First-principles data

compound; symmetry; theory; theoretical band-gap energy [eV]
LaBiO3; R3c; DFT-r2SCAN; 3.70
Ba3AlO4F; I4/mcm; DFT-HSE06; 5.51